Computed values

compound & system & functional & remark & a-axis soft-mode frequency [1/cm] & ω$_{soft}$ (E ∥ b) [1/cm] & frequency of the soft mode polarized along c [1/cm] & soft-mode fraction of the ionic dielectric constant along a & fraction of the b-axis ionic permittivity due to the soft mode & ratio of the soft-mode dielectric strength to the ionic permittivity along c \\
\hline
TiO$_2$ with a rutile-type crystal structure & P21/c film in (101) orientation, in-plane lattice locked to RuO$_2$, ideal rutile coordinate system & r²SCAN+rVV10 & this method missed its lab check; r2SCAN+rVV10 missed a lab check of how strain shifts anatase's soft mode; undoped rutile TiO2 comes out much too soft & 115 & 147 & 115 & 0.76 & 0.94 & 0.42 \\
perovskite SrTiO$_3$ with 1 substitutional Zn_Ti and 1 V_O in 4 formula units & lowest-energy configuration found, zero stress, space group Cm, pseudocubic axes with a ≤ b ≤ c & LDA & the same calculation in r2SCAN+rVV10 missed its lab check; the cell is polar, so this may be a frozen ferroelectric's response; omits the quantum motion that keeps real SrTiO3 non-polar & 84 & 118 & 111 & 0.11 & 0.34 & 0.27 \\
CaHfO$_3$ (perovskite) & (001) film, 0% epitaxial strain, P21/m structure, pseudocubic cell with a ≤ b & LDA & the same calculation in r2SCAN+rVV10 missed its lab check; functionals give different space groups; r2SCAN+rVV10 missed a lab check of how strain shifts anatase's soft mode & 185 & 87 & 185 & 0.26 & 0.29 & 0.27 \\
rutile TiO$_2$ with 2 Ti replaced by In and 1 by Mo in a supercell of 8 formula units & stress-free orthorhombic cell (Imm2), most stable ordering examined, axes of the rutile prototype with a ≤ b & r²SCAN+rVV10 & this method missed its lab check; the cell is polar, so this may be a frozen ferroelectric's response; undoped rutile TiO2 comes out much too soft & 84 & 84 & 78 & 0.38 & 0.38 & 0.25 \\
superlattice built from repeated rutile TiO$_2$/SnO$_2$ (001) bilayers & 7 and 1 cation planes in turn, stress-free, space group Pmna, the ideal rutile cell's axes a ≤ b & r²SCAN+rVV10 & this method missed its lab check; undoped rutile TiO2 comes out much too soft & 56 & 56 & 82 & 0.29 & 0.29 & 0.67 \\
rutile TiO$_2$ supercell (16 formula units) containing 1 oxygen vacancy and 2 Al substituting for Ti & most stable configuration found, (110)-oriented film at 50% of the strain needed to lattice-match IrO$_2$, Cm symmetry, axes of the ideal rutile cell (a ≤ b) & r²SCAN+rVV10 & this method missed its lab check; the rutile cell can't hold a distortion that may lower it; for one orientation of the dopants; the cell is polar, so this may be a frozen ferroelectric's response; r2SCAN+rVV10 missed a lab check of how strain shifts anatase's soft mode; undoped rutile TiO2 comes out much too soft & 99 & 99 & 125 & 0.18 & 0.18 & 0.11 \\
rutile TiO2 with 1 Sn for Ti in 8 formula units & (101) film clamped to the lattice of MoO2, space group P1, the ideal rutile cell's axes & r²SCAN+rVV10 & this method missed its lab check; for one orientation of the dopants; the cell is polar, so this may be a frozen ferroelectric's response; r2SCAN+rVV10 missed a lab check of how strain shifts anatase's soft mode; undoped rutile TiO2 comes out much too soft & 65 & 65 & 102 & 0.35 & 0.27 & 0.49 \\
perovskite SrTiO3 with 1 Ba for Sr in 4 formula units & (001) film at -1% biaxial strain, space group P4mm, pseudocubic axes a ≤ b & r²SCAN+rVV10 & this method missed its lab check; for one orientation of the dopants; the cell is polar, so this may be a frozen ferroelectric's response; r2SCAN+rVV10 missed a lab check of how strain shifts anatase's soft mode; omits the quantum motion that keeps real SrTiO3 non-polar & 72 & 72 & 132 & 0.17 & 0.17 & 0.12 \\